First-principles data

Within PET-MAD-S 1.6+D3(BJ) (machine-learned potential), ordered W0.25Mo0.75S1.5Se0.5 [No. 44] (under 2 GPa) is found to have a volume of 17.8 Å³ per atom.
Si6CSn4Ge [P1] (-1% biaxial strain in the (010) plane) was studied in DFT-r2SCAN, where its volume equals 22.2 Å³ per atom.